First-principles data

compound & case & theory & remark & ground-state Bader charge of Cu [e] & final-state partial charge on Cu from Bader analysis, including the charge of the core hole [e] \\
\hline
uncovered (111) face of copper & surface Cu atom (bonded to 9 Cu, and to W of the adsorbate; level with the adsorbate-free surface's top heavy atom) beside reacted W(CO)6 (split into C5O5W (on Cu) and CO (on Cu)), at a coverage of 1.14/nm² & r2SCAN on r2SCAN+rVV10 geometries & other products may be lower & -0.07 & 0.43 \\